Formula	Case	Functional	Remark	Log10 of the defect's diffusivity in cm²/s (at 100 °C, Fermi level at the conduction band minimum, with trapping at charge 0)	Log10 of the defect's diffusivity in cm²/s (at 200 °C, Fermi level at the conduction band minimum, with trapping at charge 0)	Log10 of the defect's diffusivity in cm²/s (at 300 °C, Fermi level at the conduction band minimum, with trapping at charge 0)	Log10 of the defect's diffusivity in cm²/s (at 400 °C, Fermi level at the conduction band minimum, with trapping at charge 0)
vacant O site in low-density amorphous InGaZnO₄ (mass density 5.53 g/cm³)	168-atom sample no. 5	HSE06 (relaxed in HSE06) + transition-state theory with r2SCAN prefactors	a learned potential made the glass; not checked against measurements; corrected for the glass's own relaxation	-21.1	-17.0	-14.3	-12.4